DFT results

TM gives Y3Ni2CuAl3 in P-62m a theoretical bandgap energy of 0.00 eV. r2SCAN gives SrMn₂NAs in Cmcm, No. 63 a longitudinal wave velocity of the polycrystalline aggregate of 5.099 km/s, a transverse sound velocity v_t of the polycrystalline aggregate of 3.154 km/s and a Debye temperature from elastic constants of 401.5 K. SCAN gives ZrTaAl4 in F-43m a near-Fermi-level density of states (DOS, window half-width ≈ 0.2 eV) of 0.417 states/eV per atom. SCAN0 gives W2Mo2S7Se in P3m1 a theoretical bandgap energy of 2.01 eV. PET-OMat-S (machine-learned potential) predicts that AsTe2 in C2/m (+4.5% shear strain between [001] and [010]) has a lowest zone-center optical phonon frequency (negative if imaginary) of -36.01 cm-1. PBEsol predicts that Li₂PbSnCl₆ in R3, No. 146 has an elastic modulus C13 of 11.45 GPa, an elastic modulus C33 of 25.60 GPa, an elastic modulus C44 of 9.60 GPa, a VRH Poisson's ratio of 0.314, a longitudinal wave velocity of the polycrystalline aggregate of 2.850 km/s and a transverse sound velocity v_t of the polycrystalline aggregate of 1.484 km/s. PBEsol predicts that InWN₃ in R3c, No. 161 (constrained to the YWN₃ lattice) has a lowest zone-center optical phonon frequency (negative if imaginary) of 111.4 cm-1, an ε_∞ (isotropic average) of 13.13, a direction-averaged n(0) of 3.624 and a birefringence Δn (n_e − n_o) of -0.727. PBE0 gives Cu2NiSiO4 in P2/m a volume of 10.1 Å³/atom. SG4 predicts that VPd₅Zn in P4/mmm, No. 123 has a near-Fermi-level density of states (DOS, window half-width ≈ 0.2 eV) of 0.459 states/eV per atom. LDA gives Sr₂PdO₄ in Cmmm, No. 65 (remark: without LO-TO splitting) a highest phonon wavenumber at q = 0 (without LO–TO splitting) of 518 cm-1. PBEsol gives wurtzite gallium nitride (+4.5% shear deformation between [1-100] and [11-20]) a theoretical bandgap energy of 1.75 eV. Experiment gives unstrained GaN (2H, P63mc) a band gap of 3.39 eV (direct). PET-MAD-S 1.6 (machine-learned potential) predicts that Hf3Ti2In in Cmmm (at 3 GPa) has a lowest zone-center optical phonon frequency (negative if imaginary) of 102.9 cm-1.